compound & symmetry & system & method & remark & result \\
\hline
monoclinic (P21/c) Hf0.5Zr0.5O2 where Y and Ge occupy 12.5% and 6.25% of the cation sites and compensating vacancies occupy 3.12% of the O sites & - & stress-free, one quasi-random Hf13Zr13Y4Ge2O62 cell & r2SCAN+rVV10 & not checked against measurements & shortest lattice parameter of the pseudocubic cell 5.160 Å; middle pseudocubic lattice parameter 5.201 Å; longest pseudocubic lattice parameter 5.274 Å \\
a-InZnO (In:Zn = 1:1) & - & In atom (bonded to 5 O and 1 H; to 5 O without the defect; 1.82 Å from the defect) at an O vacancy holding two H (charge 0; as two H on metals; the missing O was bonded to 4 In; nearest metals In at 2.1 Å, In at 2.2 Å, In at 2.2 Å, In at 2.3 Å and Zn at 3.5 Å) & LAK on r2SCAN geometries & such values missed their lab check, which had only other elements; a learned potential made the glass & ¹¹⁵In NMR quadrupolar coupling parameter C_Q 225 MHz \\
near-interface oxygen vacancy in a-SiO2/a-InGaZnO4 & - & 2.2 Å into the amorphous InGaZnO4 from interface 2, total charge +1, reaction: H in the O vacancy → the vacancy + H on a nearby anion & HISS + transition-state theory with a kT/h prefactor & one path at one site in one model; not checked against measurements & decadic logarithm of the forward rate constant in 1/s, corrected for zero-point energy, at 125 °C -5.4; decadic logarithm of the forward rate constant in 1/s, corrected for zero-point energy, at 400 °C 2.3 \\
a-InGaO (In:Ga = 1:5) & - & O atom (neighbours Ga at 1.86 Å (which has 5 O), Ga at 1.93 Å (4 O), In at 2.07 Å (6 O); 3.8 Å from the defect) at an O vacancy holding two H (charge 0; as two H on metals; the missing O was bonded to 3 Ga; nearest metals Ga at 2.0 Å, Ga at 2.0 Å, Ga at 2.5 Å, Ga at 3.2 Å and Ga at 3.6 Å) & r2SCAN ΔSCF & not checked against measurements; a learned potential made the glass & EB(O 1s) − ⟨EB(O 1s, defect-free film)⟩ -0.45 eV \\
a-InGaZnO (In:Ga:Zn = 2:1:3) & - & O atom (bonded to 1 In and 3 Zn at 1.87 to 2.31 Å), defect-free, quenched sample 1 & HSE06 on r2SCAN geometries & such values missed their lab check; a learned potential made the glass & ¹⁷O quadrupole coupling constant (C_Q) 2.30 MHz \\
clean W(110) surface & - & Cl atom (in Cl4Mo; bonded to Mo, and to W of the surface; one of 2 alike) of the adsorbed product of the step MoCl5 → MoCl4* + Cl*, coverage 0.88 per nm² & r2SCAN on r2SCAN+rVV10 geometries & the product may have lower forms & net Bader charge of the chlorine atom in the ground state -0.62 e; Bader atomic charge q(Cl) in the core-hole final state, hole charge counted -0.07 e; Bader electrons gained by the adsorbate upon core-hole creation (overestimates the charge transfer) 0.70; initial-state ΔBE(Cl 2p3/2) range across like atoms (max − min) 0.06 eV \\
bare rutile TiO2(110) & - & ordered monolayer of the thiol C18H38S (R-SH → RS* + H*, R = octadecyl, H* on a surface anion) & r2SCAN+rVV10 on rev-vdW-DF2 geometries & this kind of calculation missed its lab check; sensitive to the slab's thickness; at one density or more, not every molecule is bonded to the surface; at one density or more, protons moved, so the layer isn't quite the equation's product & most favourable monolayer density in terms of energy per molecule (of 2.61, 3.49 and 5.23) 3.49 molecules/nm² \\
sulfur–tellurium neutral-atom pair in isolation & - & lowest electronic state found, head-on collision, by centre-of-mass energy & scalar-relativistic CCSD(T) & not checked against measurements & distance of closest approach at 1000 eV 0.581 Å \\
an isolated pair of neutral Ni and As atoms & - & lowest electronic state found, classical scattering by the repulsive part of the potential, by centre-of-mass energy & scalar-relativistic CCSD(T) & not checked against measurements & diffusion cross section at 100 eV 3.56 Å² \\
cubic intermetallic Mo3Al & #223 & nitrogen displaced off-center from the molybdenum lattice site & LAK + defect scattering theory & not checked against measurements; another form has nearly the same energy & dilute-limit defect resistivity per at.% 40.9 μΩ cm per at.% \\
Al2O3 on GaN(0001) & - & Al atom (bonded to 3 O at 1.78 to 1.82 Å and 1 Al at 2.58 Å; 1.8 Å from the defect's centre; 1.9 Å into the amorphous Al2O3 from the interface at the Ga face (0001) of GaN) at an O vacancy (charge 0; 2.7 Å into the amorphous Al2O3 from the interface at the Ga face (0001) of GaN) in a stack & HSE06 ΔSCF & atoms' shifts narrowly missed their lab check; one small model of the interface; the glass has partly ordered; the frozen core made Al's shifts 12% off in test molecules & Al 2p core-level shift relative to the same atom in the defect-free structure -1.18 eV \\
CH2C(C)CH* → CH2CC* + CH* on Al-terminated RuAl(100) & - & - & rev-vdW-DF2 & not checked against measurements & reaction energy relative to isolated adsorbed species, without coadsorbate interactions 0.21 eV \\
(101) surface of α-cristobalite SiO2 with a single-silanol density of 4.9 nm⁻² & - & N atom (in C16H41HfN4; bonded to 2 C and Hf; N-C 1.46 Å, N-Hf 2.11 Å) of reacted Hf(NEt2)4 (turned into C16H41HfN4 (with H from the slab, on O)), coverage 0.61 per nm² & r2SCAN+rVV10 & other products may be lower & perpendicular height above the outermost heavy atom of the adsorbate-free substrate 4.3 Å \\
reaction B2* → 2 B* on Si-terminated C54-TiSi2(111) & - & - & r2SCAN+rVV10//rev-vdW-DF2 & not checked against measurements; the surface itself rearranges & reaction energy relative to isolated adsorbed species, without coadsorbate interactions 0.20 eV \\
the gas-phase dissociative ionization e⁻ + MoCl2(CO) → MoCl(CO) + Cl⁺ + 2 e⁻ & - & - & ωB97M-V//ωB97X-D3(BJ) & not checked against measurements; a ground state's spin is unsure & thermochemical threshold at 0 K 16.57 eV \\
amorphous InGaZnO4 of low density (4.75 g/cm³) & - & In atom (neighbours O at 2.06, 2.07, 2.12, 2.19 and 2.19 Å; nearest metal Ga at 2.90 Å; 4.53 Å from the defect) at an O vacancy (charge +1; the missing O was bonded to 2 In and 1 Ga; nearest metals Ga at 1.7 Å, In at 2.0 Å, In at 2.3 Å, Ga at 3.3 Å and Zn at 3.8 Å) & r2SCAN & not checked against measurements; a learned potential made the glass; this method's Ga and In couplings were 30 to 70% too small in two measured radicals; the isotropic part lacks core polarization; this form is never the stable one in HSE06 & isotropic hyperfine parameter a for In-115 60.7 MHz; smallest-magnitude principal value of the ¹¹⁵In hyperfine tensor 59.1 MHz; principal hyperfine parameter Aii of ¹¹⁵In (second largest in magnitude) 59.3 MHz; ¹¹⁵In hyperfine coupling tensor principal component (largest in magnitude) 63.8 MHz \\
monoclinic HfO2 & P21/c & vacancy of O next to a vacancy of O, in its lowest form at each charge & DD-r2SCAN & the pair may not be bound; the supercell may bias an open shell's anisotropy; not checked against measurements & sensitivity of the defect formation energy to biaxial tensile strain in the (001) plane, charge state +3, electron chemical potential at the VBM 59 meV/%; formation energy strain slope, uniaxial tension ∥ [100], q = +3, EF − E_VBM = 0 104 meV/% \\
gaseous Cu(CH3O)(acac) & - & acac: acetylacetonate & ωB97M-V//ωB97X-D3(BJ) & - & ground-state multiplicity 2 \\
gaseous Mo(CO)(PF3)⁺ & - & sextet, cation of: carbonyl(trifluorophosphine)molybdenum & B2GP-PLYP-D3(BJ)//ωB97X-D3(BJ) & the doublet is spin-contaminated, so the true gap may differ much; a ground state's spin is unsure & electronic energy of the S = 1/2 state with respect to the S = 5/2 state 0.58 eV \\
isolated Ge atom on bare Si(100) with tilted surface dimers in p(2×2) order & - & - & PBEsol & the same calculation in r2SCAN+rVV10 missed its lab check on barriers; probably depends on the cell's size & ΔE_hop, easy direction 0.423 eV; Ed (hopping, second easiest direction) 0.916 eV \\
cubic platinum & #225 & freestanding [111]-oriented nanowire, 1.25 nm in diameter,, 55 atoms per repeat, 300 K, current along the wire & PBEsol & not checked against measurements & ballistic Landauer conductance 8.67 G₀; ballistic electrical conductance divided by cross-section area 0.552 ×10¹⁵ S/m²; ballistic G/A as a fraction of the bulk value 0.262; fraction of bulk conductivity at the same constant scattering time 0.0779 \\
gas-phase dissociative ionization e⁻ + i-C3F7 → CF3CF⁺ + CF3 + 2 e⁻ & - & parent molecule: heptafluoroisopropyl radical & ωB97M-V//ωB97X-D3(BJ) & not checked against measurements & thermochemical threshold at 0 K 14.10 eV \\
glassy Ga2O3 & - & Ga atom (neighbours O at 1.89, 1.90, 2.00, 2.01 and 2.06 Å; nearest metal Ga at 2.96 Å; 2.02 Å from the defect) at an O vacancy (charge +1; the missing O was bonded to 3 Ga; nearest metals Ga at 1.7 Å, Ga at 1.9 Å, Ga at 2.0 Å, Ga at 3.1 Å and Ga at 3.4 Å) & r2SCAN & not checked against measurements; a learned potential made the glass; this method's Ga and In couplings were 30 to 70% too small in two measured radicals; the isotropic part lacks core polarization; this form is never the stable one in HSE06 & isotropic hyperfine coupling a_iso of gallium-69 141 MHz; principal ⁶⁹Ga hyperfine coupling constant of smallest magnitude 133 MHz; principal value of A(⁶⁹Ga) with the second-largest magnitude 134 MHz; gallium-69 principal hyperfine parameter A of largest magnitude 155 MHz \\
reaction Ti(CH3)Cl3(g) + SiH4(g) → Ti(SiH3)Cl3(g) + CH4(g) & - & - & transition-state theory with Eckart tunneling on PBE0-D3(BJ)//ωB97X-D3(BJ) & not checked against measurements & log10 k at 100 °C (high-pressure limit, k in cm³ molecule⁻¹ s⁻¹) -27.3; log10 k at 200 °C (high-pressure limit, k in cm³ molecule⁻¹ s⁻¹) -24.3; log10 k at 300 °C (high-pressure limit, k in cm³ molecule⁻¹ s⁻¹) -22.3; log10 k at 400 °C (high-pressure limit, k in cm³ molecule⁻¹ s⁻¹) -20.9 \\